Computed values

| crystal | space group | system | functional | remark | result |
|---|---|---|---|---|---|
| Y4NiN3 | Cmcm | spin-orbit: if heavy | r2SCAN | - | resistivity at 300 K of a square wire 8 nm wide in r2SCAN, with any correction for spin-orbit coupling 30.8 μΩ cm |
| Sc3BN | R-3m | - | PBEsol | - | shear modulus 63 GPa; Young's modulus 159 GPa |
| ZrSe | P6_3/mmc | - | HSE06 | - | calculated band gap 0.00 eV |
| CsRbNi2Cr3O12 | P2_13 | - | r2SCAN+U | the magnetic order is undecided | largest atomic moment 1.70 μB; magnetisation 0.04 T; lead of parallel spins over the best other order -1 meV per magnetic atom |